MnFeCo3Ni3 (P-4m2), Cu substituting for Co (next to 4 Co, 4 Fe and 4 Ni), 8.33% Cu by AM05 -> density of states within about 0.4 eV of the Fermi energy 1.214 states/eV per atom, spin polarisation in the vicinity of the Fermi level -2.24 %, total spin moment per cell 42.97 μB, maximum spin magnetic moment on a single atom 2.634 μB
Hf3WAl2C2 (No. 156), neutral Hf-site vacancy (VHf) (site 2 of 3), supercell of 32 atoms by LDA -> density of states within about 0.4 eV of the Fermi energy 0.467 states/eV per atom
rutile iridium oxide by vdW-DF-cx -> density of states within about 0.4 eV of the Fermi energy 0.472 states/eV per atom
CSi3 (R3m) by GGA-PBE (remark: doubtful) -> density of states within about 0.4 eV of the Fermi energy 0.199 states/eV per atom
face-centered cubic ruthenium, substitutional Zn impurity (ZnRu), 1 out of 27 by GGA-PBEsol -> density of states within about 0.4 eV of the Fermi energy 0.986 states/eV per atom
CuZr2Sb3 (No. 115), neutral Sb-site vacancy (VSb) (8-fold site), supercell of 24 atoms by GGA-PBEsol -> density of states within about 0.4 eV of the Fermi energy 0.645 states/eV per atom
WZrS3Te, isolated sheet by GGA-PBEsol -> density of states within about 0.4 eV of the Fermi energy 0.559 states/eV per atom
Cd3SSe2 (No. 164), In on the Cd site (InCd) (next to 6 Se), 1 out of 12 by GGA-PBE -> density of states within about 0.4 eV of the Fermi energy 0.084 states/eV per atom